DFT results

r2SCAN run on Ni substituting for Ti at the coincidence interface of C54 TiSi₂(001) with Si-terminated 3C-SiC(111), substituting at Ti site lying 1.7 Å from the interface plane, 1 solute per 0.59 nm² of interface area, 3:7 surface unit-cell matching, 10.7° relative rotation, SiC strains 1.6% and 1%, a ≤ b ≤ c axis order (remark: not checked against measurements; an idealized interface, with no sites tried inside the SiC) finished: E_seg vs. substitutional solute in bulk TiSi₂ (E_seg < 0: segregation favored) = -1.25 eV